DFT results

At the r2SCAN+rVV10 level, Te2 V1 in P-6m2 shows a shortest distance between atoms in adjacent layers of 4.00 angstrom.

At the r2SCAN+rVV10 level, Bi1 Cr1 Se3 in P2_1/m shows a shortest distance between atoms in adjacent layers of 3.83 angstrom.

At the r2SCAN+rVV10 level, Br2 Eu2 Te1 in R-3m shows a shortest distance between atoms in adjacent layers of 3.96 angstrom.

According to r2SCAN+rVV10, Co1 Se4 V1 in Cm has a shortest distance between atoms in adjacent layers of 3.51 angstrom.